DFT results

r2SCAN meta-GGA run on Ta2GaC MAX phase [P63/mmc], -2% biaxial strain in the (0001) plane finished: density of states within about 0.2 eV of the Fermi level = 0.322 states/eV per atom, energy relative to the unstrained cell = 11.60 meV/atom, mean in-plane stress, positive in tension = -7.279 GPa
r²SCAN+D3(BJ)-ATM run on Cu4Si [I4/m] finished: formation energy = -0.1 eV/atom
HSE06 hybrid DFT run on orthorhombic C4LuMn4Sc [F222], +2.4% biaxial strain in the (001) plane finished: volume = 11 Å³/atom
r2SCAN meta-GGA run on monoclinic FePd6Pt2 [C2/m] finished: magnetic moment = 0.6 μB/atom
HSE06 hybrid DFT run on orthorhombic AsBa2BiLi2 [Pmma] finished: energy relative to the P-6m2 order = 1.226 meV/atom
HSE06+D3 run on monoclinic C2H6Zn [P21/c], at 8 GPa (remark: without LO-TO splitting) finished: highest zone-center phonon = 3206 cm-1
DFT (PBEsol) run on cubic FeSi [Pm-3m], +1% biaxial strain in the (111) plane finished: volume = 10 Å³/atom
MACE-MPA-0 (machine-learned potential) run on In4GaAs3P2 [Imm2] finished: volume = 22 Å³/atom